Simulation summary

compound; symmetry; system; functional; remark; γ_surf [J/m²]
MgY2Rh3; P-3m1; (10-10) surface, 8.1 Å film; HISS; doubtful: it includes the strain energy of another functional's geometry; 1.62
CuPtSc (100); #107; 8.4 Å slab; WC; -; 2.10
Ag2Al3 (10-11); #166; 10.2 Å slab; OFR2; doubtful: it includes the strain energy of another functional's geometry; 0.98
Li6UO6; R-3m; (10-11) surface, 10.3 Å film; rVV10+SOC; doubtful: it includes the strain energy of another functional's geometry; 0.60
Ag2Au5 (100); #15; 12.8 Å slab; EAM (force field); -; 1.35
Ag2PdY3 (11-20); #164; 7.5 Å slab; r²SCAN+SOC; doubtful: it includes the strain energy of another functional's geometry; 1.09
Ir5Pt (010); #65; 11.6 Å slab; r²SCAN+SOC; doubtful: it includes the strain energy of another functional's geometry; 3.25
Pt2Sc3Sn3 (10-10); #189; 12.8 Å slab; hybrid DFT (HSE06); doubtful: it includes the strain energy of another functional's geometry; 1.45
ScNb2B6; P6/mmm; (10-10) surface, 18.6 Å film; r²SCAN+D3(BJ); -; 4.10
Au2PdSn4 (010); #12; 6.3 Å slab; DFT-PBEsol; -; 0.86
PbSe (10-10); #194; 14.6 Å slab; optB86b-vdW; doubtful: it includes the strain energy of another functional's geometry; 0.47
AgAu2Zn (110); #123; 10.4 Å slab; BEEF-vdW; doubtful: it includes the strain energy of another functional's geometry; 0.74
O6PtSrW (11-20); #149; 10.5 Å slab; DFT-PBEsol; doubtful: a missing or small moment may come from starting with too little spin, or none; 1.04
ZrTi2Nb2N5; I4mm; (110) surface, 4.4 Å film; r²SCAN+D3(BJ); -; 1.78
LiBaBi; P63/mmc; (11-20) surface, 5.0 Å film; DFT (r2SCAN); -; 0.54
HgGa2Po4; I-42m; (101) surface, 16.5 Å film; r²SCAN+SOC; doubtful: it includes the strain energy of another functional's geometry; 0.30